Computed values

Formula; Symmetry; System; Functional; Result; experiment
intermetallic WMo₂; C2/m; Pb-for-Mo substitution (next to 4 Mo and 4 W), 25% Pb doping; r2SCAN meta-GGA; "a 9.874 Å; b 4.542 Å; lattice parameter c 5.575 Å; avg. dopant–NN distance (8 neighbors) 2.851 Å; ΔV/V (per-atom volumes) 6.685 %"; -
BaAg₂HfO₄ (barium silver hafnium oxide); C2/m; -; DFT (PBEsol); "a 12.49 Å; b 3.388 Å; lattice parameter c 6.684 Å; mass per unit volume 7.077 g/cc; mean nearest-neighbor separation 2.100 Å; conventional unit cell angle β 98.74 deg"; -
Zn₃PbSn₂P₆ (zinc lead tin phosphide); P4̄m2; -; DFT (PBE); "a 4.073 Å; lattice parameter c 17.12 Å; mass per unit volume 4.833 g/cc; mean nearest-neighbor separation 2.444 Å; average bond length from P to its 4 closest atoms 2.490 Å"; -
hexagonal Laves phase zirconium dialuminide; -; Cd-for-Al substitution (site 1 of 2), 1/24 substitution; r2SCAN meta-GGA; "a 5.289 Å; lattice parameter c 8.760 Å; avg. dopant–NN distance (6 neighbors) 2.681 Å; ΔV/V (per-atom volumes) 0.751 %"; -
Co₂NiSi₆ (cobalt nickel silicide); P3̄m1; Ga-for-Si substitution (next to 4 Co), 1/24 substitution; r2SCAN meta-GGA; "a 3.767 Å; lattice parameter c 9.291 Å; avg. dopant–NN distance (4 neighbors) 2.381 Å; ΔV/V (per-atom volumes) 0.758 %"; -
MgY2S4; I41/amd; -; DFT (PBEsol); "a 7.811 Å; lattice parameter c 11.04 Å"; -
Na₃BiO₄ (sodium bismuth oxide); Cmmm; N-for-O substitution (6-fold site), 25% N-doped, at a (001) biaxial strain of -0.8% (ordered structure's axes); DFT (PBEsol); "a 6.659 Å; b 9.331 Å; lattice parameter c 3.353 Å; avg. dopant–NN distance (6 neighbors) 2.385 Å; ΔV/V (per-atom volumes) 0.995 %"; -
B1 zinc oxide; -; -; PBE+D3(BJ); a 4.302 Å; a = 4.275 Å (rocksalt, high-pressure phase, zero-pressure cell, X-ray diffraction)
TaN; P-62m; O substituting for N, 1 in 18; DFT (PBEsol); "a 5.179 Å; lattice parameter c 2.904 Å; avg. dopant–NN distance (5 neighbors) 2.167 Å; ΔV/V (per-atom volumes) 0.134 %"; -
ordered Ge₀.₇Si₀.₃; Cm; Ga-for-Ge substitution (site 4 of 7), 1/21 substitution; DFT (PBE); "a 6.947 Å; b 4.012 Å; lattice parameter c 16.53 Å; avg. dopant–NN distance (4 neighbors) 2.449 Å; ΔV/V (per-atom volumes) 0.085 %"; -
ordered Cu₃Sn₀.₅Ge₀.₅; Pmm2; -; DFT (PBE); "a 4.277 Å; b 5.516 Å; lattice parameter c 4.679 Å; mass per unit volume 8.612 g/cc; mean nearest-neighbor separation 2.623 Å; average bond length from Ge to its 12 closest atoms 2.670 Å"; -
Pb₃Sn₂S₄Se; Cm; -; DFT (PBE); "a 7.323 Å; b 4.238 Å; lattice parameter c 17.49 Å"; -
Chevrel-phase lanthanum molybdenum sulfide; -; Br-for-S substitution (4-fold site), 1/16 substitution; r2SCAN meta-GGA; "a 9.314 Å; lattice parameter c 11.52 Å; avg. dopant–NN distance (4 neighbors) 2.696 Å; ΔV/V (per-atom volumes) 1.887 %"; -
boron nitride; -; Si-for-N substitution in a sheet, 1/16 substitution; r2SCAN meta-GGA; "a 2.510 Å; thickness between the outermost atoms 1.814 Å; avg. dopant–NN distance (3 neighbors) 1.952 Å; ΔA_atom/A_atom 0.643 %"; -
ordered SnS₁.₇₅Se₀.₂₅; Pm; Sb-for-Sn substitution (site 4 of 4), 1/8 substitution; r2SCAN+D3(BJ); "a 6.383 Å; b 3.692 Å; lattice parameter c 11.97 Å; avg. dopant–NN distance (6 neighbors) 2.647 Å; ΔV/V (per-atom volumes) 0.439 %"; -
ordered GeS₀.₅Se₀.₅; P2₁/m; -; rev-vdW-DF2; "a 4.360 Å; b 3.790 Å; lattice parameter c 10.79 Å; mass per unit volume 4.772 g/cc; mean nearest-neighbor separation 2.493 Å; conventional unit cell angle β 90.52 deg"; -
VCr2O6; P42/mnm; -; DFT (PBEsol); "a 4.467 Å; lattice parameter c 8.571 Å; mass per unit volume 4.872 g/cc; mean nearest-neighbor separation 1.884 Å; shortest interatomic distance 1.877 Å"; -
zinc tin nitride; R3m; -; DFT (PBE); "a 3.425 Å; lattice parameter c 16.63 Å; mass per unit volume 6.255 g/cc; mean nearest-neighbor separation 2.065 Å; shortest interatomic distance 2.036 Å"; -
ordered MoS₁.₅Te₀.₅; P2₁/m; -; PBE+D3(BJ); "a 5.562 Å; b 3.231 Å; lattice parameter c 12.77 Å; mass per unit volume 6.022 g/cc; mean nearest-neighbor separation 2.448 Å; conventional unit cell angle β 92.15 deg"; -
B1 strontium sulfide; -; -; DFT-LDA; "a 5.910 Å; mass per unit volume 3.852 g/cc; mean nearest-neighbor separation 2.955 Å; shortest interatomic distance 2.955 Å"; a = 6.019 Å, density = 3.7 g/cm³ (cubic, 288 K)
MnCo4Ni3; P-4m2; Fe substituting for Co (site 3 of 3), 6.25% Fe; DFT (PBEsol); "a 3.509 Å; lattice parameter c 6.903 Å; avg. dopant–NN distance (12 neighbors) 2.453 Å; ΔV/V (per-atom volumes) 0.158 %"; -
ordered SnS₁.₅Se₀.₅; P3m1; -; PBE+D3(BJ); "a 3.708 Å; lattice parameter c 11.70 Å"; -
WMoN (tungsten molybdenum nitride); I4₁md; -; DFT (PBEsol); "a 4.236 Å; lattice parameter c 7.931 Å; mass per unit volume 13.72 g/cc; mean nearest-neighbor separation 2.088 Å; shortest interatomic distance 2.088 Å"; -
Ta₃NbN₄O₄; Cm; -; r2SCAN meta-GGA; "a 13.05 Å; b 3.858 Å; lattice parameter c 6.731 Å"; -